{"compound": "gas-phase ion-pair formation e⁻ + IrCp(CO)(NCMe) → IrCp(CO)⁻ + MeCN⁺ + e⁻", "system": "NCMe: acetonitrile", "method": "r²SCAN-D4//ωB97X-D3(BJ)", "remark": "not checked against measurements", "thermochemical threshold energy at 0 K [eV]": 11.75}
{"compound": "gas-phase ion-pair formation e⁻ + SnMe3(SiMe3) → SnMe2(SiMe3)⁺ + CH3⁻ + e⁻", "method": "r²SCAN-D4//ωB97X-D3(BJ)", "remark": "not checked against measurements", "thermochemical threshold energy at 0 K [eV]": 8.76}
{"compound": "gas-phase dissociative electron attachment e⁻ + GaMe2Ph → GaMePh⁻ + CH3", "method": "B2GP-PLYP-D3(BJ)//ωB97X-D3(BJ)", "remark": "not checked against measurements", "thermochemical threshold energy at 0 K [eV]": 2.01}
{"compound": "gas-phase dissociative electron attachment e⁻ + Zr(NMe2)3 → Zr(NMe2)2⁻ + NMe2", "method": "B2GP-PLYP-D3(BJ)//ωB97X-D3(BJ)", "remark": "not checked against measurements; spin-contaminated", "thermochemical threshold energy at 0 K [eV]": 3.69}
{"compound": "gas-phase dissociative electron attachment e⁻ + SeH(OMe) → SeH + OCH3⁻", "method": "PBE0-D3(BJ)//ωB97X-D3(BJ)", "remark": "not checked against measurements", "thermochemical threshold energy at 0 K [eV]": 0.63}
{"compound": "the gas-phase dissociative ionization e⁻ + ZnH(OtBu) → Zn(OtBu) + H⁺ + 2 e⁻", "method": "ωB97M-V//ωB97X-D3(BJ)", "remark": "not checked against measurements", "thermochemical threshold energy at 0 K [eV]": 16.94}
{"compound": "the gas-phase ion-pair formation e⁻ + SiF3(O2CH) → SiF3⁻ + O2CH⁺ (rearranged) + e⁻", "method": "B2GP-PLYP-D3(BJ)//ωB97X-D3(BJ)", "remark": "not checked against measurements", "thermochemical threshold energy at 0 K [eV]": 10.58}
{"compound": "the gas-phase dissociative electron attachment e⁻ + CH2I → CH2⁻ + I", "method": "B2GP-PLYP-D3(BJ)//ωB97X-D3(BJ)", "remark": "not checked against measurements", "thermochemical threshold energy at 0 K [eV]": 2.18}
{"compound": "ionizing electron–Hf(SiH₃)₄ collision producing Hf(SiH₃)₃ + SiH₃⁺ + 2e in the gas phase", "method": "ωB97M-V//ωB97X-D3(BJ)", "remark": "not checked against measurements", "thermochemical threshold energy at 0 K [eV]": 10.58}
{"compound": "gas-phase dissociative electron attachment e⁻ + CoEt(CO)3 → CoEt(CO)2⁻ (rearranged) + CO", "method": "r²SCAN-D4//ωB97X-D3(BJ)", "remark": "not checked against measurements; the double hybrid and the other functionals disagree", "thermochemical threshold energy at 0 K [eV]": 0.46}
{"compound": "the gas-phase ion-pair formation e⁻ + CHF2CF2 → CHF2CF⁺ + F⁻ + e⁻", "system": "parent molecule: 1,1,2,2-tetrafluoroethyl radical", "method": "ωB97M-V//ωB97X-D3(BJ)", "remark": "not checked against measurements", "thermochemical threshold energy at 0 K [eV]": 11.38}
{"compound": "appearance of H⁺ from gaseous InH₂(OH) under electron impact (co-products: InH(OH) + 2 e⁻)", "method": "ωB97M-V//ωB97X-D3(BJ)", "remark": "not checked against measurements", "thermochemical threshold energy at 0 K [eV]": 16.42}
{"compound": "gas-phase dissociative ionization e⁻ + Ir(EtCp)(C2H4) → Ir(EtCp)⁺ + C2H4 + 2 e⁻", "method": "B2GP-PLYP-D3(BJ)//ωB97X-D3(BJ)", "remark": "not checked against measurements", "thermochemical threshold energy at 0 K [eV]": 9.36}
{"compound": "gas-phase dissociative electron attachment e⁻ + GeMe(CF3) → GeMe⁻ + CF3", "method": "CCSD(T)//ωB97X-D3(BJ)", "remark": "not checked against measurements", "thermochemical threshold energy at 0 K [eV]": 2.00}
{"compound": "gas-phase dissociative electron attachment e⁻ + B(OiPr) → B⁻ + OiPr", "method": "r²SCAN-D4//ωB97X-D3(BJ)", "remark": "not checked against measurements", "thermochemical threshold energy at 0 K [eV]": 5.57}
{"compound": "gas-phase dissociative electron attachment e⁻ + SrMe2 → SrMe + CH3⁻", "method": "PBE0-D3(BJ)//ωB97X-D3(BJ)", "remark": "not checked against measurements", "thermochemical threshold energy at 0 K [eV]": 1.96}